{"compound": "Sr2MgAs2", "space_group": "Cmc21", "method": "r2SCAN and r2SCAN+rVV10", "largest Pockels coefficient [pm/V]": 1.53, "largest n3r [pm/V]": 29.9, "largest n3r over the permittivity along the field [pm/V]": 2.18}
{"compound": "NiTeO₄", "space_group": "Imma", "system": "absolute temperature 600 K", "method": "r2SCAN+U", "lattice thermal conductivity within one 100 nm grain (a) [W/(m K)]": 3.5, "lattice thermal conductivity within one 100 nm grain (b) [W/(m K)]": 7.1, "lattice thermal conductivity within one 100 nm grain (c) [W/(m K)]": 3.7}
{"compound": "Y6MoO12", "space_group": "R-3", "system": "electrons", "method": "r2SCAN + spin-orbit coupling", "remark": "The electrons are so heavy that they may hop rather than move in bands, which the calculation assumes", "Seebeck coefficient at 900 K (doping 1e+18 per cm³) [μV/K]": -805, "Seebeck coefficient at 900 K (doping 1e+19 per cm³) [μV/K]": -607, "Seebeck coefficient at 900 K (doping 1e+20 per cm³) [μV/K]": -408, "Seebeck coefficient at 900 K (doping 1e+21 per cm³) [μV/K]": -208}
{"compound": "NaFeO2", "space_group": "P41212", "system": "at 300 K", "method": "r2SCAN+U", "cubic forces at classical thermal displacements percent of harmonic": 20, "four phonon percent of heat carrying phonons scattering": 12, "tunnelling percent of conductivity": 12}